## C18H36La2O18S6 [P-1], (01-1) surface, ending in H (out of CH2) over H (out of H2S), half a plane of H, HS (out of H2S), O, CH (out of CH2) and CO
r2SCAN+rVV10 results
specific surface energy: 0.3 J/m²